Calculated properties

At the LDA level, the (0001) face of potassium molybdenum sulfide (KMo<sub>3</sub>S<sub>3</sub>) in P6<sub>3</sub>/m, #176 (8.8-Å-thick slab) shows a ⟨d<sub>NN</sub>⟩ of 2.504 Å, a slab thickness between the outermost nuclei of 6.592 Å and a shortest interatomic contact of 2.397 Å.
According to PBE, the (001) surface of Au2Ni3Sn2 in C2/m (15.1 Å film) has a ⟨d<sub>NN</sub>⟩ of 2.570 Å, a slab thickness between the outermost nuclei of 13.29 Å and a shortest interatomic contact of 2.522 Å.
At the PBE level, the (110) surface of CdO in Fm-3m (11.8 Å film) shows a ⟨d<sub>NN</sub>⟩ of 2.332 Å, a slab thickness between the outermost nuclei of 9.971 Å and a shortest interatomic contact of 2.283 Å.
At the PBE+D3(BJ) level, a sheet of SnSSe in P63mc (1 layer) shows a ⟨d<sub>NN</sub>⟩ of 2.641 Å, a thickness excluding van der Waals radii of 3.085 Å and a unit-cell parameter a of 3.744 Å.
At the PBEsol level, the (100) face of t-hafnia (3.6-Å-thick slab) shows a ⟨d<sub>NN</sub>⟩ of 1.969 Å, a slab thickness between the outermost nuclei of 1.869 Å and a shortest interatomic contact of 1.969 Å.
At the PBE+D3(BJ) level, a sheet of 2H-TaS2 in P63/mmc (5 layers) shows a ⟨d<sub>NN</sub>⟩ of 2.468 Å, a thickness excluding van der Waals radii of 27.19 Å and an average spacing between neighboring layers of 6.012 Å.
According to PBE, the (11-20) face of potassium yttrium sulfide (KYS<sub>2</sub>) in R-3m, #166 (6.1-Å-thick slab) has a ⟨d<sub>NN</sub>⟩ of 2.783 Å, a slab thickness between the outermost nuclei of 4.526 Å and a shortest interatomic contact of 2.593 Å.
According to PBEsol, the (10-10) face of NiAs-type nickel bismuthide in P6<sub>3</sub>/mmc, #194 (7.1-Å-thick slab) has a ⟨d<sub>NN</sub>⟩ of 2.572 Å, a slab thickness between the outermost nuclei of 5.785 Å and a shortest interatomic contact of 2.489 Å.
At the PBE level, the (11-20) face of Si<sub>2</sub>CGe in P3m1, #156 (3.5-Å-thick slab) shows a ⟨d<sub>NN</sub>⟩ of 2.000 Å, a slab thickness between the outermost nuclei of 2.911 Å and a shortest interatomic contact of 1.768 Å.
According to PBEsol, the (110) face of platinum nickel silicide (PtNiSi<sub>2</sub>) in P4mm, #99 (6.9-Å-thick slab) has a ⟨d<sub>NN</sub>⟩ of 2.350 Å, a slab thickness between the outermost nuclei of 4.726 Å and a shortest interatomic contact of 2.300 Å.
At the PBEsol level, the (110) face of B1 tantalum monocarbide (15.7-Å-thick slab) shows a ⟨d<sub>NN</sub>⟩ of 2.179 Å, a slab thickness between the outermost nuclei of 14.17 Å and a shortest interatomic contact of 2.087 Å.
According to PBE, the (11-20) face of NiRu intermetallic in R-3m, #166 (7.9-Å-thick slab) has a ⟨d<sub>NN</sub>⟩ of 2.492 Å, a slab thickness between the outermost nuclei of 6.258 Å and a shortest interatomic contact of 2.471 Å.
At the PBE level, the (010) face of silicon dioxide (SiO<sub>2</sub>) in Pna2<sub>1</sub>, #33 (10.7-Å-thick slab) shows a ⟨d<sub>NN</sub>⟩ of 1.602 Å, a slab thickness between the outermost nuclei of 9.806 Å and a shortest interatomic contact of 1.527 Å.
At the PBE level, the (11-20) face of rhodium germanide (RhGe) in P6<sub>3</sub>mc, #186 (7.4-Å-thick slab) shows a ⟨d<sub>NN</sub>⟩ of 2.384 Å, a slab thickness between the outermost nuclei of 5.389 Å and a shortest interatomic contact of 2.363 Å.
According to PBE, the (10-11) surface of LaAl2Pb2 in P-3m1 (3.6 Å film) has a ⟨d<sub>NN</sub>⟩ of 2.955 Å, a slab thickness between the outermost nuclei of 1.877 Å and a shortest interatomic contact of 2.891 Å.
According to PBEsol, the (100) face of indium gallium aluminum arsenide (InGaAlAs<sub>3</sub>) in Imm2, #44 (4.1-Å-thick slab) has a ⟨d<sub>NN</sub>⟩ of 2.439 Å, a slab thickness between the outermost nuclei of 2.715 Å and a shortest interatomic contact of 2.400 Å.